Calculated properties

Crystal; Symmetry; System; Functional; V/N [Å^3/atom]
Ga2PAs; Cmm2; -1% uniaxial strain along [100]; DFT (PBEsol); 21.2
NaAg3I4; P-43m; -0.75% biaxial strain in the (001) plane; DFT (PBEsol); 35.8
ordered Na₀.₅Li₀.₅YS₂; #8; -; DFT (PBEsol); 20.7
ordered Cd₀.₂Mg₀.₈S₀.₈Te₀.₂; #160; -; DFT (PBE); 25.7